Calculated properties

We ran PBEsol on MoCo2 [Fd-3m] (remark: without LO-TO splitting) and found that its highest zone-center phonon is 416 cm⁻¹.

We ran PBE on WC-type NbN [P-6m2] (at the lattice parameters of WN) and found that its elastic constant C33 is 824.8 GPa and its elastic constant C44 is 251.6 GPa.